DFT results

According to r2SCAN+SOC, MgLa₂Al [Fm3̄m] has an average volume per atom of 29.2 Å³ per atom. At the HSE06 level, the (100) Zn₂NI surface [Pnma] (9.5 Å thick layer) shows a surface energy of 0.54 J/m^2. At the HISS level, AlB2-type hafnium diboride shows an electronic DOS in a window of about ±0.4 eV centered on the Fermi energy of 0.083 states/eV per atom. According to HSE06, Rb₂AgTaS₄ [Fddd] has a calculated band-gap energy of 3.53 eV. According to rev-vdW-DF2, the (101) Ca₄ZrPd₅ surface [P4/mmm] (10.1 Å thick layer) has an electron work function of 3.38 eV. At the r2SCAN level, Zr6SiGe5 [C2] shows an average bond length from Si to its 9 closest atoms of 2.757 angstrom and an average bond length from Ge to its 9 closest atoms of 2.784 angstrom. At the HSEsol level, a (100) film of In2Te (about 9 Å thick) shows a calculated band-gap energy of 0.00 eV. According to HSEsol, Mg₂CuInS₄ [I4̄2m] has a calculated minimum direct energy gap of 2.379 eV and a harmonic mean of the directional hole effective masses of 0.668 m0. At the PBEsol level, the (010) HfTiNiSi₃ surface [Amm2] (7.4 Å thick layer) shows an electron work function of 4.41 eV. According to r2SCAN+SOC, the (110) surface of HfZrAg [I4mm] (11.3 Å film) has a calculated band-gap energy of 0.00 eV. According to PBEsol, the (100) KNa₂VSe₄ surface [I4̄2m] (11.2 Å thick layer) has a surface energy of 0.20 J/m^2. At the PET-MAD-S 1.6+D3(BJ) (machine-learned potential) level, a Te_Hg× center (site 3 of 3) in MgHg₃Zn₂Te₆ [P3m1] (36-atom supercell, referenced to the pure elements) shows a ΔE_f of 1.80 eV. According to r2SCAN, Zn3Hg3Se4Te2 [Cm] has a Hg₃Se₂Te–Zn₃Se₂Te mixing energy (P31m endmembers as reference) of 16.68 meV/atom. At the HSE12s level, a two-dimensional crystal of Mg₂Al₂Se₅ [P3̄m1] (1L) shows a calculated band-gap energy of 2.39 eV. According to HSE06, a Hᵢ× center in PbCl2-type calcium difluoride (supercell of 24 atoms) has a maximum host-atom displacement of 0.219 angstrom. At the vdW-DF3-opt1 level, a V_Sc× center in Sc₆Al₂CO [Fm3̄m] (supercell of 30 atoms) shows an electronic DOS in a window of about ±0.4 eV centered on the Fermi energy of 0.471 states/eV per atom. According to r2SCAN+D3(BJ), a Br_Se center in TaW₃S₆Se₂ [Pmm2] (1 out of 4) has an a-axis lattice constant of 3.237 angstrom, a unit-cell edge length b of 12.54 angstrom, a unit cell dimension c of 5.600 angstrom, an avg. dopant–NN distance (3 neighbors) of 2.601 angstrom and a per-atom volume change ΔV/V_0 of -0.084 %. At the HSE06 level, Bi substituting for S (site 1 of 3) in a sheet of ZrSnTeS3 (1 in 18) (remark: doubtful: it includes the strain energy of another functional's geometry) shows an energy of substitution of 2.15 eV. According to r2SCAN+D3(BJ), Ca4Bi3SbSe8F4 [I4mm] (remark: doubtful: the gap is so narrow that the bands may be inverted) has a harmonic mean of the directional hole effective masses of 0.067 m0. According to OFR2, the (010) YSc₂CuAl₃Ge₂ surface [Amm2] (17.7 Å thick layer) has an electron work function of 3.34 eV. According to HSE12s, Ca₂Ni [Pnma] has an electronic DOS in a window of about ±0.4 eV centered on the Fermi energy of 0.583 states/eV per atom. According to HSE06, YSc₄AlN₆ [C2/m] (remark: doubtful: it includes the strain energy of another functional's geometry) has a ΔH_f of -1.79 eV/atom. At the r2SCAN level, Cd substituting for In in Mg2HfIn [P4/mmm] (1 in 8) shows an electronic DOS in a window of about ±0.4 eV centered on the Fermi energy of 0.438 states/eV per atom. At the r2SCAN+rVV10 level, the (112̄0) LaCu₂InO₄ surface [P3̄m1] (5.4 Å thick layer) shows a valence band maximum below the vacuum level of 4.08 eV. At the EAM (force field) level, the (10-10) surface of Zr3Co2Cu3 [P-62m] (5.7 Å film) shows a surface energy of 2.33 J/m^2. At the r2SCAN+rVV10 level, NbMoSe₂Te₂ [P6̄m2] shows an electronic DOS in a window of about ±0.4 eV centered on the Fermi energy of 0.600 states/eV per atom. According to r2SCAN, a Ni_Pd center (site 4 of 4) in LaPd₈In₂ [P1̄] (1 out of 24) has an electronic DOS in a window of about ±0.4 eV centered on the Fermi energy of 0.426 states/eV per atom. According to PBEsol, InAl₂As₃ [Pmn2₁] has a bulk modulus of 66 GPa. According to PBEsol, a Mo_V center (site 1 of 3) in V₅Al [C2/m] (1 out of 20) has an electronic DOS in a window of about ±0.4 eV centered on the Fermi energy of 1.084 states/eV per atom. According to HSE06, an As_O center (1-fold site) in orthorhombic divanadium pentoxide [Pmmn] (1 out of 20) (remark: doubtful: it includes the strain energy of another functional's geometry) has an energy of substitution of 0.71 eV. According to PBEsol, ordered Sn₀.₂₅Ge₀.₇₅S₀.₂₅Te₀.₇₅ [Pm] has an average volume per atom of 26.0 Å³ per atom. According to r2SCAN, the (010) surface plane of strontium disulfide (SrS₂) [C2/c] (11.2 Å thick layer) has a surface energy of 0.79 J/m^2.